| formula | functional | result |
|---|---|---|
| C2/m Zn2V2O7(021) on F-43m AlSb(110) | r2SCAN+rVV10 | work of separation 1.21 J/m²; shortest distance across 1.78 Å; interface dipole 0.749 eV |
| P42/mbc PdSe(001) on Fd-3m Si(100), fit 2 | r2SCAN+rVV10 with HSE06 band edges | valence offset (film less substrate) -0.103 eV; conduction offset (film less substrate) -0.311 eV |